Simulation summary

When a substitutional platinum dopant neighboring a substitutional gallium dopant ($\mathrm{Pt_{Si}}$–$\mathrm{Ga_{Si}}$) in silicon (charge 0, spin 1/2, about Cs symmetry, nucleus: Si with 4 Si at 2.35 to 2.36 Å, 3.95 Å from the atom with the most spin, mean of 2 alike) is calculated with DFT-HSE06 (remark: the isotropic part lacks core polarization), the ²⁹Si Fermi contact term is -24.0 MHz and the ²⁹Si anisotropic hyperfine parameter b (with A∥ = a + 2b) is -4.84 MHz.
We ran r2SCAN on HSE06 geometries on a nickel-for-silicon substitution ($\mathrm{Ni_{Si}}$) in 3C-silicon carbide [F$\bar{4}$3m] (3C polytype, charge 0, spin 1, about Cs symmetry, nucleus: Si with 4 C at 1.88 to 1.90 Å, 3.09 Å from the atom with the most spin) (remark: the isotropic part lacks core polarization) and found that its ²⁹Si Fermi contact term is -5.89 MHz and its ²⁹Si anisotropic hyperfine parameter b (with A∥ = a + 2b) is 0.30 MHz.